Computed values

[HSEsol] NbVO5 in Cm, monoclinic, +1.6% biaxial (001) strain at constant perpendicular cell length: theoretical minimum direct band gap = 3.253 eV